Calculated properties

crystal & case & theory & remark & result \\
\hline
amorphous Ga-Zn oxide (Ga:Zn = 2:1) & Zn atom (bonded to 4 O; 2.50 Å from the defect) at an O vacancy holding two H (charge +2; as one H on metal and a hydroxyl; the missing O was bonded to 3 Ga; nearest metals Ga at 1.6 Å, Ga at 2.0 Å, Ga at 2.3 Å, Zn at 3.1 Å and Ga at 3.2 Å) & DFT-r2SCAN & such values missed their lab check; a learned potential made the glass & ⁶⁷Zn quadrupole coupling C_Q (eQV_zz/h) 32.5 MHz; quadrupolar asymmetry parameter ηQ 0.77 \\
a-InGaZnO4 (cooling rate 3 K/ps) & Zn atom (bonded to 4 O; 2.68 Å from the defect) at an O vacancy holding one H (charge -1; as H on metal; the missing O was bonded to 3 In; nearest metals In at 1.6 Å, In at 2.1 Å, In at 2.2 Å, Ga at 2.9 Å and Ga at 3.5 Å) & LAK on r2SCAN geometries & such values missed their lab check; a learned potential made the glass; metals trap two of the electrons, and in HSE06 such forms are almost never as stable as charge +1 & ⁶⁷Zn quadrupole coupling C_Q (eQV_zz/h) -18.2 MHz \\
amorphous In-Zn oxide (In:Zn = 1:5) & Zn atom (bonded to 3 O; to 4 O without the defect; 2.38 Å from the defect) at an O vacancy (charge 0; the missing O was bonded to 1 In and 4 Zn; nearest metals Zn at 1.7 Å, Zn at 1.7 Å, In at 2.3 Å, Zn at 2.3 Å and Zn at 2.4 Å) & LAK on r2SCAN geometries & such values missed their lab check; a learned potential made the glass; it may ionize in a larger cell & ⁶⁷Zn quadrupole coupling C_Q (eQV_zz/h) 49.8 MHz \\
indium zinc oxide (amorphous, 1 In per 1 Zn) & Zn atom (bonded to 5 O at 1.92 to 2.29 Å), non-defective cell, melt-quench realization 2 & r2SCAN with semicore states & such values missed their lab check; a learned potential made the glass; the sign means little, as η is near 1 & ⁶⁷Zn quadrupole coupling C_Q (eQV_zz/h) 16.7 MHz \\
amorphous InGaZnO_x (In/Ga/Zn molar ratio 1/3/2) & Zn atom (bonded to 4 O; 2.52 Å from the defect) at interstitial H (charge -1; as H on metal; nearest metals Ga at 1.5 Å, Zn at 2.5 Å, In at 2.5 Å, Ga at 3.0 Å and Zn at 3.4 Å) & DFT-r2SCAN & such values missed their lab check; a learned potential made the glass; usually not the lowest form at this charge & ⁶⁷Zn quadrupole coupling C_Q (eQV_zz/h) -9.4 MHz; quadrupolar asymmetry parameter ηQ 0.50 \\
amorphous InGaZnO_x (In/Ga/Zn molar ratio 3/1/1) & Zn atom (bonded to 4 O; 3.49 Å from the defect) at an O vacancy (charge +2; the missing O was bonded to 1 In and 3 Zn; nearest metals Zn at 2.2 Å, Zn at 2.6 Å, In at 2.7 Å, Zn at 2.7 Å and Zn at 3.3 Å) & HSE06 on r2SCAN geometries & such values missed their lab check; a learned potential made the glass & ⁶⁷Zn quadrupole coupling C_Q (eQV_zz/h) 38.3 MHz \\
amorphous In-Ga-Zn oxide (In:Ga:Zn = 1:1:4) & Zn atom (bonded to 4 O; 3.31 Å from the defect) at an O vacancy holding one H (charge -1; as H on metal; the missing O was bonded to 1 Ga and 2 Zn; nearest metals Zn at 1.6 Å, Zn at 1.7 Å, Zn at 2.1 Å, Zn at 2.2 Å and Zn at 3.3 Å) & LAK on r2SCAN geometries & such values missed their lab check; a learned potential made the glass; it may ionize in a larger cell; metals trap two of the electrons, and in HSE06 such forms are almost never as stable as charge +1; includes a lasting rearrangement of the glass & ⁶⁷Zn quadrupole coupling C_Q (eQV_zz/h) 21.3 MHz \\
amorphous InGaZnO_x (In/Ga/Zn molar ratio 2/1/1) & Zn atom (bonded to 4 O at 1.88 to 2.07 Å), non-defective cell, melt-quench realization 5 & r2SCAN with semicore states & such values missed their lab check; a learned potential made the glass & ⁶⁷Zn quadrupole coupling C_Q (eQV_zz/h) -26.7 MHz \\
amorphous In-Ga-Zn oxide (In:Ga:Zn = 2:1:2) & Zn atom (bonded to 4 O at 1.92 to 2.06 Å), defect-free, quenched sample 3 & r2SCAN with semicore states & such values missed their lab check; a learned potential made the glass & ⁶⁷Zn quadrupole coupling C_Q (eQV_zz/h) 20.1 MHz \\
indium zinc oxide (amorphous, 1 In per 3 Zn) & Zn atom (bonded to 4 O; 2.43 Å from the defect) at an O vacancy holding two H (charge +2; as one H on metal and a hydroxyl; the missing O was bonded to 1 In and 3 Zn; nearest metals Zn at 2.0 Å, Zn at 2.3 Å, Zn at 2.4 Å, In at 2.4 Å and Zn at 3.2 Å) & DFT-r2SCAN & such values missed their lab check; a learned potential made the glass; the sign means little, as η is near 1 & ⁶⁷Zn quadrupole coupling C_Q (eQV_zz/h) -23.9 MHz; quadrupolar asymmetry parameter ηQ 0.97 \\
amorphous In-Ga-Zn oxide (In:Ga:Zn = 5:1:6) & Zn atom (bonded to 4 O; 2.42 Å from the defect) at interstitial H (charge -1; as a hydroxyl; nearest metals Zn at 2.4 Å, Zn at 2.5 Å, In at 2.5 Å, Zn at 2.5 Å and In at 2.9 Å) & HSE06 on r2SCAN geometries & such values missed their lab check; a learned potential made the glass; metals trap two of the electrons, and in HSE06 such forms are almost never as stable as charge +1; includes a lasting rearrangement of the glass & ⁶⁷Zn quadrupole coupling C_Q (eQV_zz/h) -24.5 MHz \\
gallium zinc oxide (amorphous, 1 Ga per 2 Zn) & Zn atom (bonded to 4 O; 2.77 Å from the defect) at interstitial H (charge -1; as H on metal; nearest metals Zn at 1.7 Å, Zn at 1.7 Å, Zn at 2.8 Å, Ga at 2.8 Å and Zn at 3.1 Å) & DFT-r2SCAN & such values missed their lab check; a learned potential made the glass; usually not the lowest form at this charge & ⁶⁷Zn quadrupole coupling C_Q (eQV_zz/h) 26.2 MHz; quadrupolar asymmetry parameter ηQ 0.86 \\
amorphous InGaZnO_x (In/Ga/Zn molar ratio 2/3/1) & Zn atom (bonded to 4 O; 3.48 Å from the defect) at an O vacancy (charge +2; the missing O was bonded to 1 In, 1 Ga and 1 Zn; nearest metals In at 2.8 Å, Zn at 2.9 Å, Ga at 3.1 Å, In at 3.3 Å and Ga at 3.5 Å) & LAK on r2SCAN geometries & such values missed their lab check; a learned potential made the glass; includes a lasting rearrangement of the glass & ⁶⁷Zn quadrupole coupling C_Q (eQV_zz/h) 21.1 MHz \\
amorphous InGaZnO_x (In/Ga/Zn molar ratio 3/2/1) & Zn atom (bonded to 4 O; 3.79 Å from the defect) at an O vacancy (charge +2; the missing O was bonded to 2 In and 1 Ga; nearest metals In at 2.2 Å, Ga at 2.3 Å, In at 2.6 Å, In at 3.0 Å and Ga at 3.4 Å) & HSE06 on r2SCAN geometries & such values missed their lab check; a learned potential made the glass & ⁶⁷Zn quadrupole coupling C_Q (eQV_zz/h) 21.4 MHz \\
amorphous InGaZnO_x (In/Ga/Zn molar ratio 2/1/3) & Zn atom (bonded to 4 O; 2.70 Å from the defect) at an O vacancy holding one H (charge -1; as H on metal; the missing O was bonded to 1 In, 2 Ga and 1 Zn; nearest metals Ga at 1.3 Å, In at 1.7 Å, Zn at 2.7 Å, Ga at 3.1 Å and Zn at 3.3 Å) & HSE06 on r2SCAN geometries & such values missed their lab check; a learned potential made the glass; metals trap two of the electrons, and in HSE06 such forms are almost never as stable as charge +1 & ⁶⁷Zn quadrupole coupling C_Q (eQV_zz/h) 30.3 MHz \\
amorphous InGaZnO_x (In/Ga/Zn molar ratio 1/1/2) & Zn atom (with a share of the trapped electrons; neighbours O at 1.94 and 2.01 Å; nearest metal Zn at 2.50 Å; 3.21 Å from the defect) at an O vacancy holding one H (charge -1; as H on metal; the missing O was bonded to 1 Ga and 2 Zn; nearest metals Ga at 1.8 Å, Zn at 2.0 Å, Zn at 2.6 Å, Zn at 3.2 Å and Zn at 3.7 Å) & DFT-r2SCAN & such values missed their lab check; a learned potential made the glass; it may ionize in a larger cell; metals trap two of the electrons, and in HSE06 such forms are almost never as stable as charge +1; includes a lasting rearrangement of the glass & ⁶⁷Zn quadrupole coupling C_Q (eQV_zz/h) 37.3 MHz; quadrupolar asymmetry parameter ηQ 0.49 \\
amorphous In-Ga-Zn oxide (In:Ga:Zn = 5:1:3) & Zn atom (bonded to 4 O; 3.87 Å from the defect) at an O vacancy holding two H (charge +2; as one H on metal and a hydroxyl; the missing O was bonded to 2 In and 1 Zn; nearest metals In at 2.0 Å, In at 2.1 Å, Zn at 2.3 Å, In at 3.2 Å and Zn at 3.3 Å) & HSE06 on r2SCAN geometries & such values missed their lab check; a learned potential made the glass & ⁶⁷Zn quadrupole coupling C_Q (eQV_zz/h) -31.5 MHz \\
amorphous In-Zn oxide (In:Zn = 1:2) & Zn atom (bonded to 4 O; 3.69 Å from the defect) at an O vacancy holding one H (charge -1; as H on metal; the missing O was bonded to 1 In and 3 Zn; nearest metals In at 1.9 Å, Zn at 1.9 Å, Zn at 2.3 Å, Zn at 2.4 Å and Zn at 3.6 Å) & DFT-r2SCAN & such values missed their lab check; a learned potential made the glass; it may ionize in a larger cell; metals trap two of the electrons, and in HSE06 such forms are almost never as stable as charge +1 & ⁶⁷Zn quadrupole coupling C_Q (eQV_zz/h) -19.9 MHz; quadrupolar asymmetry parameter ηQ 0.65 \\
gallium zinc oxide (amorphous, 1 Ga per 5 Zn) & Zn atom (bonded to 4 O; 2.57 Å from the defect) at interstitial H (charge +1; as a hydroxyl; nearest metals Ga at 2.3 Å, Zn at 2.6 Å, Ga at 2.7 Å, Zn at 2.9 Å and Zn at 3.1 Å) & LAK on r2SCAN geometries & such values missed their lab check; a learned potential made the glass & ⁶⁷Zn quadrupole coupling C_Q (eQV_zz/h) 19.6 MHz \\
amorphous InGaZnO_x (In/Ga/Zn molar ratio 1/3/6) & Zn atom (bonded to 4 O; 3.30 Å from the defect) at an O vacancy (charge 0; the missing O was bonded to 1 Ga and 3 Zn; nearest metals Zn at 1.4 Å, Zn at 1.6 Å, Zn at 2.0 Å, Ga at 2.5 Å and Zn at 2.9 Å) & LAK on r2SCAN geometries & such values missed their lab check; a learned potential made the glass & ⁶⁷Zn quadrupole coupling C_Q (eQV_zz/h) 18.6 MHz \\
gallium zinc oxide (amorphous, 1 Ga per 1 Zn) & Zn atom (bonded to 4 O; 3.00 Å from the defect) at interstitial H (charge -1; as H on metal; nearest metals Zn at 1.7 Å, Zn at 1.9 Å, Zn at 2.3 Å, Zn at 2.8 Å and Zn at 3.0 Å) & DFT-r2SCAN & such values missed their lab check; a learned potential made the glass; usually not the lowest form at this charge; includes a lasting rearrangement of the glass; the sign means little, as η is near 1 & ⁶⁷Zn quadrupole coupling C_Q (eQV_zz/h) -21.3 MHz; quadrupolar asymmetry parameter ηQ 0.97 \\
amorphous In-Ga-Zn oxide (In:Ga:Zn = 1:2:1) & Zn atom (bonded to 4 O at 1.88 to 2.09 Å), defect-free, quenched sample 1 & DFT-r2SCAN & such values missed their lab check; a learned potential made the glass & ⁶⁷Zn quadrupole coupling C_Q (eQV_zz/h) 50.7 MHz; quadrupolar asymmetry parameter ηQ 0.63 \\
amorphous InGaZnO_x (In/Ga/Zn molar ratio 4/1/1) & Zn atom (bonded to 5 O; to 4 O without the defect; 2.66 Å from the defect) at interstitial H (charge -1; as a hydroxyl; nearest metals In at 2.6 Å, In at 2.6 Å, Zn at 2.7 Å, In at 2.8 Å and In at 2.8 Å) & LAK on r2SCAN geometries & such values missed their lab check; a learned potential made the glass; metals trap two of the electrons, and in HSE06 such forms are almost never as stable as charge +1 & ⁶⁷Zn quadrupole coupling C_Q (eQV_zz/h) 30.5 MHz \\
amorphous InGaZnO_x (In/Ga/Zn molar ratio 4/2/3) & Zn atom (bonded to 4 O; 3.11 Å from the defect) at an O vacancy holding one H (charge -1; as H on metal; the missing O was bonded to 3 In; nearest metals In at 1.7 Å, In at 2.1 Å, In at 2.3 Å, Ga at 3.0 Å and Zn at 3.1 Å) & HSE06 on r2SCAN geometries & such values missed their lab check; a learned potential made the glass; it may ionize in a larger cell; metals trap two of the electrons, and in HSE06 such forms are almost never as stable as charge +1 & ⁶⁷Zn quadrupole coupling C_Q (eQV_zz/h) 25.7 MHz \\